Calculated properties

ScZrRuAu (P4mm), on the lattice of ScZrRuRh
functional: PBEsol
resistivity times mean free path, ρλ (along c): 9.359 10⁻¹⁶ Ω m²

Sc2FeRuIn2 (No. 38), uniaxially strained by +2.4% along [100]
functional: HSE06
remark: doubtful: the k-points may have missed a band edge, or a crossing of bands
calculated band gap: 0.74 eV

Y2AgAuTe (No. 187)
functional: MACE-MPA-0 (machine-learned potential)
shear modulus (Hill average): 21.55 GPa
Young's modulus (Hill average): 58.10 GPa
elastic constant C11: 108.9 GPa
elastic constant C12: 69.32 GPa
elastic constant C13: 36.08 GPa
elastic constant C33: 87.44 GPa

MnFe2Pt (No. 166)
functional: MACE-MPA-0 (machine-learned potential)
remark: not the ground state
elastic constant C44: 47.51 GPa
Poisson's ratio (Hill average): 0.302
longitudinal speed of sound in a polycrystal: 4.434 km/s
transverse speed of sound in a polycrystal: 2.360 km/s
elastic Debye temperature: 334.9 K

CdMg2STe2 (No. 21)
functional: HSE06
calculated band gap: 1.41 eV

NaBiHf2O6 (Imm2), +2% uniaxial strain along [001]
functional: HISS+SOC
volume: 13.3 Å³/atom

ScZrRuPt (No. 216), +1% (001) biaxial strain
functional: SOGGA
density of states within about 0.2 eV of the Fermi level: 0.682 states/eV per atom
mean Fermi velocity: 4.592 10⁵ m/s
mean in-plane stress, positive in tension: -0.297 GPa

CsBiS2 (R3m), on the lattice of TlBiS2
functional: GW (G0W0 from HSE06)
calculated band gap: 1.98 eV
lab value: unstrained CsBiS2 (β, CsSbS2 type, P21/c): band gap 1.43 eV